DFT results

tetragonal Mg2YFe2 [I4/mmm, no. 139] by DFT-PBEsol → formation enthalpy 0.20 eV per atom
tetragonal V3NbRu2 [P4/mmm, no. 123] by DFT-PBEsol → formation enthalpy -0.19 eV per atom
orthorhombic Ag2TiSe3 [Imm2, no. 44] by DFT-PBEsol → formation enthalpy -0.47 eV per atom
orthorhombic TiAu5 [Cmmm, no. 65] by AM05 (remark: doubtful: it includes the strain energy of another functional's geometry) → formation enthalpy -0.17 eV per atom
orthorhombic W3Mn [Cmmm, no. 65] by DFT-r2SCAN → formation enthalpy 0.10 eV per atom
tetragonal LuCu2GaS4 [I-4, no. 82] by SCAN (remark: doubtful: it includes the strain energy of another functional's geometry) → formation enthalpy -1.01 eV per atom
monoclinic ordered MgLaAgSi1.5Ge0.5 [C2, no. 5] by PET-MAD-S 1.6 (machine-learned potential) → formation enthalpy -0.57 eV per atom
orthorhombic Nb3Al5 [Cmmm, no. 65] by DFT (LDA) (remark: doubtful: it includes the strain energy of another functional's geometry) → formation enthalpy -0.31 eV per atom